amorphous Ga-Zn oxide (Ga:Zn = 5:1); DFT-r2SCAN (remark: a learned potential made the glass); fraction of 3-fold coordinated Zn atoms 2 %; fraction of 4-fold coordinated Zn atoms 66 %; fraction of 5-fold coordinated Zn atoms 29 %; fraction of 6-fold coordinated Zn atoms 3 %
amorphous InGaZnO4 of low density (5.53 g/cm³); DFT-r2SCAN (remark: a learned potential made the glass); fraction of 3-fold coordinated Zn atoms 4 %; fraction of 4-fold coordinated Zn atoms 79 %; fraction of 5-fold coordinated Zn atoms 17 %; fraction of 6-fold coordinated Zn atoms 1 %
amorphous indium tungsten zinc oxide with In:W:Zn = 3:1:2; DFT-r2SCAN (remark: a learned potential made the glass; not checked against measurements); fraction of 3-fold coordinated Zn atoms 2 %; fraction of 4-fold coordinated Zn atoms 71 %; fraction of 5-fold coordinated Zn atoms 25 %; fraction of 6-fold coordinated Zn atoms 2 %